DFT results

Na₅H₄Cl in Immm
functional: DFT-HSE06
computed VBM–CBM gap: 4.9 eV

VRuCo₂ in P4/mmm
functional: HSE12s
θD from elastic constants: 584.4 K

HfZrO in P3m1, +1.2% shear strain between [0001] and [1-100]
functional: r2SCAN+D3(BJ)
near-Fermi-level density of states (DOS, window half-width ≈ 0.2 eV): 0.244 states/eV per atom
average vF: 6.237 10⁵ m/s
free-carrier plasma energy averaged over all directions: 4.250 eV
direction-averaged ρλ: 18.65 10⁻¹⁶ Ω m²
strain-induced change in total energy: 0.808 meV/atom
tangential stress: 1.381 GPa

Ba₂LaTaO₆ in C2/m
functional: DFT-HSE06
cell volume per atom: 16 A^3/atom